Calculated properties

r2SCAN predicts that a 2D form of monoclinic NbW3S5Se3 (Cm) (layer count 2) has a calculated bandgap of 0.0 eV.

r2SCAN predicts that orthorhombic Ba2SrTi3O9 (Cmmm) has a calculated bandgap of 2.2 eV.

HSE06 predicts that the (0 0 1) face of rock-salt tin selenide (6.0 Å thick layer) has a calculated bandgap of 1.1 eV. Experimentally, bulk SnSe (phase not stated) has a band gap of 0.9 eV (indirect, bulk).

PBE+D3(BJ) gives a 2D form of monoclinic TaHfSe4 (P2/m) (layer count 2) a calculated bandgap of 0.0 eV.

PBE+D4 predicts that rhombohedral ordered CdS0.5Se0.5 (R-3m) has a calculated bandgap of 0.0 eV.

rSCAN gives tetragonal ordered Cs0.5K0.5Cl (P4/mmm) a calculated bandgap of 5.1 eV.

MS2 gives hexagonal Pd2Ge (P-62m) a calculated bandgap of 0.0 eV.

HSE06 gives a sheet of W2MoTe3Se3 a calculated bandgap of 1.8 eV.